{"compound": "thallium tetrathiophosphate", "space_group": "P-42_1c", "method": "r2SCAN+rVV10", "magnetization M [μB per atom]": 0.00}
{"compound": "Ba2ErInS2Se3", "space_group": "Cmc2_1", "method": "PBE", "cell volume per atom [Å3/atom]": 29.2}